At the r2SCAN level, tetragonal Sc2MgTiC in P4/mmm, no. 123 shows a reflectivity (450 nm) of 49 %, a reflectivity (550 nm) of 47 %, a reflectivity (633 nm) of 47 % and a reflectivity (650 nm) of 47 %.
According to r2SCAN, tetragonal Sc2CuAg3 in P4mm, no. 99 has a reflectivity (450 nm) of 42 %, a reflectivity (550 nm) of 55 %, a reflectivity (633 nm) of 47 % and a reflectivity (650 nm) of 47 %.
According to r2SCAN, tetragonal Co2NiRh in I4/mmm, no. 139 has a reflectivity (450 nm) of 66 %, a reflectivity (550 nm) of 63 %, a reflectivity (633 nm) of 66 % and a reflectivity (650 nm) of 67 %.
At the r2SCAN level, orthorhombic Nb2PtGa in Pmmm, no. 47 shows a reflectivity (450 nm) of 56 %, a reflectivity (550 nm) of 56 %, a reflectivity (633 nm) of 55 % and a reflectivity (650 nm) of 55 %.
According to r2SCAN, monoclinic Sc3Zn2Al4 in C2/m, no. 12 has a reflectivity (450 nm) of 42 %, a reflectivity (550 nm) of 47 %, a reflectivity (633 nm) of 52 % and a reflectivity (650 nm) of 53 %.
At the r2SCAN level, TaFeIrPt in Pmmm shows a reflectivity (450 nm) of 63 %, a reflectivity (550 nm) of 60 %, a reflectivity (633 nm) of 58 % and a reflectivity (650 nm) of 57 %.
At the r2SCAN level, orthorhombic ZrMoB3 in Cmcm, no. 63 shows a reflectivity (450 nm) of 48 %, a reflectivity (550 nm) of 54 %, a reflectivity (633 nm) of 59 % and a reflectivity (650 nm) of 59 %.
According to r2SCAN, tetragonal Ir2ZnSn in I4/mmm, no. 139 has a reflectivity (450 nm) of 42 %, a reflectivity (550 nm) of 46 %, a reflectivity (633 nm) of 54 % and a reflectivity (650 nm) of 54 %.
According to r2SCAN, tetragonal Ba2Zn3GaGe4 in P-4m2, no. 115 has a reflectivity (450 nm) of 56 %, a reflectivity (550 nm) of 52 %, a reflectivity (633 nm) of 52 % and a reflectivity (650 nm) of 52 %.
At the r2SCAN level, tetragonal Mo5Ge3 in I4/mcm, no. 140 shows a reflectivity (450 nm) of 56 %, a reflectivity (550 nm) of 56 %, a reflectivity (633 nm) of 56 % and a reflectivity (650 nm) of 56 %.
At the r2SCAN level, tetragonal Ca2MgSn in P4/mmm, no. 123 shows a reflectivity (450 nm) of 53 %, a reflectivity (550 nm) of 54 %, a reflectivity (633 nm) of 53 % and a reflectivity (650 nm) of 52 %.
According to r2SCAN, rhombohedral SrPdGaAl in R3m, no. 160 has a reflectivity (450 nm) of 32 %, a reflectivity (550 nm) of 48 %, a reflectivity (633 nm) of 56 % and a reflectivity (650 nm) of 57 %.
According to r2SCAN, tetragonal ZrAuSn2 in P4/nmm, no. 129 has a reflectivity (450 nm) of 57 %, a reflectivity (550 nm) of 60 %, a reflectivity (633 nm) of 61 % and a reflectivity (650 nm) of 60 %.
According to r2SCAN, hexagonal Hf3Ti2Ge3 in P63/mcm, no. 193 has a reflectivity (450 nm) of 53 %, a reflectivity (550 nm) of 54 %, a reflectivity (633 nm) of 51 % and a reflectivity (650 nm) of 50 %.
According to r2SCAN, tetragonal ordered ScTa0.5Nb0.5Ge in P-4m2, no. 115 has a reflectivity (450 nm) of 51 %, a reflectivity (550 nm) of 50 %, a reflectivity (633 nm) of 52 % and a reflectivity (650 nm) of 53 %.
At the r2SCAN+rVV10 level, rhombohedral Pt3AlO8 in R-3m, no. 166 shows a reflectivity (450 nm) of 23 %, a reflectivity (550 nm) of 19 %, a reflectivity (633 nm) of 16 % and a reflectivity (650 nm) of 16 %.
At the r2SCAN level, hexagonal Lu3Ni7B2 in P63/mmc, no. 194 shows a reflectivity (450 nm) of 52 %, a reflectivity (550 nm) of 57 %, a reflectivity (633 nm) of 60 % and a reflectivity (650 nm) of 60 %.
At the r2SCAN level, tetragonal MoCrRh2 in I4/mmm, no. 139 shows a reflectivity (450 nm) of 67 %, a reflectivity (550 nm) of 66 %, a reflectivity (633 nm) of 62 % and a reflectivity (650 nm) of 62 %.
According to r2SCAN, orthorhombic Ca2RhPdP2 in Pmc21, no. 26 has a reflectivity (450 nm) of 45 %, a reflectivity (550 nm) of 48 %, a reflectivity (633 nm) of 47 % and a reflectivity (650 nm) of 47 %.
At the r2SCAN level, orthorhombic ZrNb3Ru4 in Pmmm, no. 47 shows a reflectivity (450 nm) of 59 %, a reflectivity (550 nm) of 55 %, a reflectivity (633 nm) of 51 % and a reflectivity (650 nm) of 51 %.
According to r2SCAN, orthorhombic NiRuIr in Ama2, no. 40 has a reflectivity (450 nm) of 69 %, a reflectivity (550 nm) of 70 %, a reflectivity (633 nm) of 72 % and a reflectivity (650 nm) of 72 %.
At the r2SCAN level, tetragonal TaRuIrGa in I-4m2, no. 119 shows a reflectivity (450 nm) of 53 %, a reflectivity (550 nm) of 49 %, a reflectivity (633 nm) of 49 % and a reflectivity (650 nm) of 49 %.
According to r2SCAN, tetragonal YHf4Zn5 in P4/mmm, no. 123 has a reflectivity (450 nm) of 53 %, a reflectivity (550 nm) of 55 %, a reflectivity (633 nm) of 56 % and a reflectivity (650 nm) of 56 %.
At the r2SCAN+rVV10 level, orthorhombic AgSb in Cmcm, no. 63 shows a reflectivity (450 nm) of 65 %, a reflectivity (550 nm) of 70 %, a reflectivity (633 nm) of 73 % and a reflectivity (650 nm) of 74 %.